Calculated properties

| compound | system | method | remark | activation energy from the adsorbed reactant [eV] |
|---|---|---|---|---|
| reaction Ni(CH3N(CH3)CH2C(CH3)O)(dmap)* → Ni(dmap)* + CH3N(CH3)CH2C(CH3)O* on Ni/Si-terminated NiSi(111) | dmap: 1-dimethylamino-2-propoxide | r2SCAN+rVV10//rev-vdW-DF2 | the same calculation in rev-vdW-DF2 missed its lab check; the saddle has no imaginary mode on a rigid slab; the surface itself rearranges; further bonds break past the saddle | 0.39 |